Lu₂MgWO₄N₂ (#4) / r²SCANh / calculated E_gap 4.1 eV